Compound	Space group	Method	Volume-normalised absorption cross-section of a small spherical particle in water over 400–700 nm [μm²/μm³]	Volume-normalised absorption cross-section of a small spherical particle in water over 700–1350 nm [μm²/μm³]
LaBi2Cu2O4Se2	I4/mmm	r2SCAN+rVV10	5.9	4.3
Cu2SnTe4	I-42m	r2SCAN+rVV10	16	17